DFT results

Nd2Sc13Hf15N30 (space group C2/m)
functional: r²SCAN
shear modulus μ: 172 GPa
elastic modulus (E): 416 GPa